Simulation summary

We ran LAK on rock-salt BaTe (space group Fm-3m) (+3% biaxial strain in the (110) plane) and found that its frequency of the lowest Γ-point optical mode (negative values denote imaginary frequencies) is 70.26 cm^-1.